First-principles data

Ga3FeN4 (P-43m); AM05 (remark: not the ground state); magnetic moment per atom: 0.6 μ_B/atom
MnBiO4 (I41/amd), (110) surface, 7.7 Å film; r2SCAN; magnetic moment per atom: 0.3 μ_B/atom
Fr2Ni3S4 (Fmmm), (110) surface, 5.1 Å film; HSE06; magnetic moment per atom: 0.2 μ_B/atom
WTi2O6 (P-31m), (10-10)-oriented surface, t_film = 4.3 Å; HSEsol; magnetic moment per atom: 0.2 μ_B/atom
vanadium dioxide (VO2) (I4/m), (100)-oriented surface, t_film = 15.0 Å; HSE06; magnetic moment per atom: 0.3 μ_B/atom
Ta6Ru5Rh, (100) film, about 12 Å thick ({110} on the underlying tetragonal axes), with Fe for the outermost Ru; PBEsol; magnetic moment per atom: 0.1 μ_B/atom
FeNiZn2 (P4/mmm), (110) surface, 5.5 Å film; HSE12s; magnetic moment per atom: 0.9 μ_B/atom
MnRhCoSi (F-43m); r2SCAN; magnetic moment per atom: 1.3 μ_B/atom